First-principles data

## wurtzite ZnO (space group P63mc), vacancy of Zn, charge -1, spin 1/2, about Cs symmetry, nucleus: Zn with 4 O at 1.96 to 1.99 Å, 3.55 Å from the atom with the most spin, mean of 2 alike
HSE06 results
remark: the isotropic part lacks core polarization
isotropic ⁶⁷Zn hyperfine coupling a: -1.01 MHz
axial ⁶⁷Zn hyperfine coupling b (A∥ = a + 2b): 0.08 MHz

## ZnGaInO₄ (space group P2/m), V_Ga-Si_Ga associate, Ga and Zn ordered in rows, charge -1, spin 1/2, about C1 symmetry, nucleus: Zn with 4 O at 1.91 to 2.01 Å, 2.27 Å from the atom with the most spin
HSE06 results
remark: this charge is never the stable one; the isotropic part lacks core polarization
isotropic ⁶⁷Zn hyperfine coupling a: -29.4 MHz
axial ⁶⁷Zn hyperfine coupling b (A∥ = a + 2b): 3.50 MHz